Simulation summary

r²SCAN on r²SCAN+rVV10 geometries run on α-cristobalite SiO2(101) with 4.9 single silanols per nm², adsorbed product of the step O-SiH(NMe2)2* + H → O-SiH(NMe2)(NMeCH2)* + H2 (earlier: SiH(NMe2)3 binds at O-H and loses NMe2 as HNMe2), coverage 0.61 per nm² (remark: the product may have lower forms) finished: shift of the vacuum level by the adsorbate (relative to the adsorbate-free surface) = -0.50 eV
r2SCAN meta-GGA run on Si on the Cu sublattice at the Σ5 (310)[001] symmetric tilt GB of θ-phase CuAl₂, one solute per 0.91 nm² of boundary area (remark: not checked against measurements) finished: segregation energy from a substitutional site in bulk CuAl2 (negative if bound) (most stable site) = -0.03 eV
PBEsol ΔSCF on r²SCAN+rVV10 geometries run on O-precovered Ru(0001) (0.25 ML, hcp sites, 2×2), In atom (bonded to 3 Cl, and to 3 Ru of the surface) of intact adsorbed InCl3, coverage 0.99 × 10¹⁴ cm⁻² (remark: not checked against measurements; partly dissociated, with a bond stretched by over 18%; at best metastable, as a reacted form is lower) finished: core-level In 3d5/2 binding-energy shift (relative to In bonded to 3 Cl in gaseous InCl3, after adding the adsorbate-free surface's work function) = -3.71 eV
harmonic transition-state theory on r²SCAN+rVV10//rev-vdW-DF2 run on the reaction cyclo[CH(SiI2)CHCHCHCH]* → (Cp)* + SiI2* on Si-terminated MnP-type RhSi(011) (axes b < a < c) (remark: the same calculation in rev-vdW-DF2 missed its lab check on barriers) finished: log10 of the forward rate constant in s⁻¹ (200 °C) = 1.7, log10 of the forward rate constant in s⁻¹ (300 °C) = 3.8, log10 of the forward rate constant in s⁻¹ (400 °C) = 5.2, log10 of the backward rate constant in s⁻¹ (300 °C, per site at unit coverages) = 9.2
r²SCAN+rVV10 run on BH₃/Si(100)-(2×1)-Cl (one Cl bonded to each dimer atom), undissociated, 0.85 molecules/nm² (remark: not checked against measurements; at best metastable, as a reacted form is lower in r2SCAN+rVV10) finished: adsorption energy (against half a free B2H6 molecule) = 0.74 eV
HSE06 hybrid DFT run on YAl₃N₄ [Cm, #8], Cu atom occupying an Y lattice site, ordered phase of the alloy (remark: this method missed its lab check on levels) finished: zero phonon line (electron capture at charge 0) = 2.35 eV, relaxation energy (electron capture at charge 0) = 0.54 eV, mean phonon energy (electron capture at charge 0) = 74 meV, lower bound on the Huang Rhys factor (electron capture at charge 0) = 7.3, classical barrier to nonradiative capture (electron capture at charge 0) = 1.53 eV, emission peak if radiative (electron capture at charge 0) = 1.81 eV
ωB97M-V/SMD//B3LYP-D4 run on Ge-Ge bond cleavage by HF in the germanium cluster model GeH(GeH₃)(OH)-GeH₃ in water, 3 extra explicit H2O, [etchant] = 1 M, direct, adduct-free alternative to the lowest pathway found (remark: this method missed its lab check; ωB97M-V's barriers for Ge and SiGe are far above those from measured etch rates) finished: Gibbs energy barrier at 25 °C (largest rise from the reactants or any minimum reached first) = 137.2 kJ/mol
HISS run on molecule of H₂ occupying an interstice of the amorphous InGaZnO₄ network (remark: a learned potential made the glass; not checked against measurements) finished: standard deviation over sites beside voids of the lowest single-hop barrier (charge 0, from H2 to one H on metal and a hydroxyl) = 0.18 eV, standard deviation over sites beside voids of the lowest single-hop barrier (charge 0, H2 moves to another place) = 0.58 eV
rev-vdW-DF2 run on loss of one H atom from adsorbed CH₃CHCH to the Ni/Si-terminated NiSi(111) surface, leaving CH₂CHCH* and H* finished: C-H distance in the transition state (breaking bond) = 1.75 Å, magnitude of the transition state's imaginary frequency (rigid slab) = 885 cm-1, net Bader charge on the adsorbate in the transition state = -1.95 e, zero-point correction to the forward barrier = -0.16 eV
HSE06 on r²SCAN+rVV10 geometries run on few-layer MoSe₂ (8 layers, stacked AbA/BcB/CaC/AbA/BcB/CaC/AbA/BcB), site letters run upward through the stack, cations lowercase and anions uppercase (remark: not checked against measurements) finished: mean electrostatic potential at layer 2's atoms minus layer 1's (from the bottom) = -38.8 mV, mean electrostatic potential at layer 3's atoms minus layer 2's (from the bottom) = -47.8 mV, mean electrostatic potential at layer 4's atoms minus layer 3's (from the bottom) = -48.2 mV, mean electrostatic potential at layer 5's atoms minus layer 4's (from the bottom) = -48.3 mV, mean electrostatic potential at layer 6's atoms minus layer 5's (from the bottom) = -48.3 mV, mean electrostatic potential at layer 7's atoms minus layer 6's (from the bottom) = -48.3 mV
scalar-relativistic ωB97M-V run on an isolated pair of neutral As and Ir atoms, lowest electronic state found, relative to the separate atoms (remark: not checked against measurements; lacks spin-orbit coupling, which matters here) finished: interaction energy (1.6 Å apart) = 6.536 eV, interaction energy (1.8 Å apart) = -0.859 eV, interaction energy (2 Å apart) = -2.905 eV
rev-vdW-DF2//r²SCAN+rVV10 run on amorphous HfO2 with 6.7 OH per nm², reaction [C5H7O2]* + HfCl4 → Cl* + [C5H7O2]HfCl3* at a full inhibitor layer of acetylacetone (enol) (bound by Hacac + OH* → C5H7O2* + H2O; 3.3 per nm²), 1.19 nm² cell (remark: not checked against measurements; one patch of a glass that a learned potential made; the top may be a constrained point on the way into the layer) finished: transition-state energy (relative to the separated reactants) = -0.31 eV
DD-PBE0 run on interstitial O in a non-crystalline In-Ga-Zn mixed oxide (In:Ga:Zn = 10:1:1 by moles of metal), peroxide configuration when the defect charge is 0, one O coordinated by Zn (2.10 Å) and In (2.28 Å), the other by three In (2.18, 2.19, 2.37 Å) (remark: a learned potential made the glass; not checked against measurements, and a related check on crystals missed; a single hole may be bound too weakly; one site in one model; includes a lasting rearrangement of the glass) finished: effective correlation energy U = -0.86 eV
LC-ωPBE-D3(BJ)/SMD//B3LYP-D4 run on the aqueous cleavage of the Si-N bond of Si(NH2)3-NHSi(NH2)3 (a cluster model of silicon nitride) by acid hydrolysis with H3O⁺, 3 further explicit waters, etchant at 1 mol/L, associative path (remark: this method missed its lab check; probably overstates the barrier, as another protonated group would leave first; another path, with a much lower barrier, may be taken instead; ωB97M-V's Si-N barriers are far below those from measured etch rates) finished: Gibbs energy barrier at 25 °C (largest rise from the reactants or any minimum reached first) = 56.3 kJ/mol, log10 of the Eyring rate per bond in s⁻¹ (25 °C, 1 mol/L of etchant) = 2.9
harmonic transition-state theory on rev-vdW-DF2 run on the reaction CHNH* → CH* + NH* on Al/Ni-terminated NiAl(110) (remark: this method missed its lab check on barriers) finished: log10 of the forward rate constant in s⁻¹ (200 °C) = 4.2, log10 of the forward rate constant in s⁻¹ (300 °C) = 5.8, log10 of the forward rate constant in s⁻¹ (400 °C) = 6.9, log10 of the backward rate constant in s⁻¹ (300 °C, per site at unit coverages) = 2.2
HSE06 + Boltzmann transport with a constant relaxation time run on TiIrSi [Pnma], r2SCAN structure, axes b < a < c (remark: the same calculation in r2SCAN missed its lab check on Hall coefficients for a constant mean free path; a component's sign depends on the scattering that is assumed) finished: ordinary weak-field Hall coefficient at 295 K (negative if electron-like) (field along a) = -0.729 ×10⁻¹⁰ m³/C, ordinary weak-field Hall coefficient at 295 K (negative if electron-like) (field along b) = -1.98 ×10⁻¹⁰ m³/C, ordinary weak-field Hall coefficient at 295 K (negative if electron-like) (field along c) = -1.50 ×10⁻¹⁰ m³/C, ordinary weak-field Hall coefficient at 295 K (negative if electron-like) (averaged over directions) = -1.40 ×10⁻¹⁰ m³/C
optB88-vdW//rev-vdW-DF2 run on Mo((CH3)3CNH2)((CH3)3CN)(NH2) adsorbed on Mo/N-terminated β-Mo2N(001) (remark: the same calculation in rev-vdW-DF2 missed its lab check) finished: formation energy (against Mo(s), CH4(g), NH3(g) and H2(g)) = 2.11 eV
rev-vdW-DF2//r²SCAN+rVV10 run on bare (111) face of copper, inhibitor layer of butyl(dimethylamino)dimethylsilane (bound by SiMe2(nBu)(NMe2) → SiC8H20N* + ½ H2), 1.48 nm² surface unit cell (remark: r2SCAN+rVV10 missed its lab check on layers' densities and losses) finished: reaction energy per added molecule (from 0 to 0.7 per nm²) = -0.22 eV, reaction energy per added molecule (from 0.7 to 1.3 per nm²) = -0.31 eV, reaction energy per added molecule (from 1.3 to 2 per nm²) = 0.43 eV
PBEsol ΔSCF on r²SCAN+rVV10 geometries run on amorphous Si₃N₄ (NH₂: 4.3 nm⁻², NH: 4.3 nm⁻²), surface N atom (bonded to 3 Si; 3.7 Å below the adsorbate-free surface's top heavy atom) beside intact adsorbed Hf(NMe2)4, coverage 0.86 × 10¹⁴ cm⁻² (remark: its lab check passed, but had no case like this; one small patch, and a learned potential made the glass; the surface is metastable, as it has a lower form; a bond of the surface opens) finished: core-level N 1s binding energy (from the vacuum level of the adsorbate-free surface, calibrated to one measured line) = 401.33 eV, core-level N 1s binding-energy shift (relative to the substrate's own line) = 0.16 eV
HSE06//r²SCAN+rVV10 run on HF-treated TiO₂ anatase (101) (bare before treatment, 7.8 HF/nm² adsorbed), reaction HF(g) → HF(surface, split or whole), surface unit cell of 1.16 nm² (remark: not checked against measurements; a rebuilt layer, which a real surface needn't reach) finished: mean reaction energy (from zero up to this coverage) = -1.04 eV, mean reaction energy (from 5.2 per nm² up to this coverage) = -0.79 eV
HSE06 hybrid DFT run on zinc-blende GeSi [F-43m], Fe on Ge's site (remark: a further charge may be stable; a charge may not be stable; this method missed its lab check) finished: lowest stable charge = -2 e
r2SCAN meta-GGA run on In-Ga-Zn oxide (amorphous, 2:1:1 metal atomic ratio), In atom (bonded to 6 O; 3.15 Å from the defect) at interstitial H (charge -1; as a hydroxyl; nearest metals Zn at 2.1 Å, Zn at 2.3 Å, Ga at 2.3 Å, In at 2.7 Å and In at 3.0 Å) (remark: not checked against measurements; a learned potential made the glass; it may ionize in a larger cell; metals trap two of the electrons, and in HSE06 such forms are almost never as stable as charge +1; without the cell's charged background, about 0.2 eV higher per unit of positive charge; with the core hole its sign may differ) finished: initial-state In 1s binding-energy shift (relative to its element's mean in the defect-free film) = -0.73 eV, initial-state In 1s binding-energy shift (relative to the same atom without the defect) = -0.22 eV
HSE06 hybrid DFT run on N vacancy with added S near the interface of SiO2 on Si3N4, at a depth of 1.1 Å in amorphous SiO₂ from interface 1 (remark: one site in one model) finished: net spin moment (charge state +1) = 0.00 μB, length of the S atom's shortest bond, to Si (charge state +1) = 2.137 Å, intrinsic atomic orbital (IAO) charge of the S atom (charge state +1) = -0.29 e
ωB97M-V//ωB97X-D3(BJ) run on the gas-phase dissociation AlH(tBu)⁻ → AlH + tBu⁻ (remark: not checked against measurements) finished: dissociation energy at 0 K = 2.57 eV